{"compound": "Mn1 Ta2 W1", "space_group": "Fm-3m", "system": "(110) facet, 4.4 Å film", "method": "DFT (PBEsol)", "work function φ [eV]": 4.57}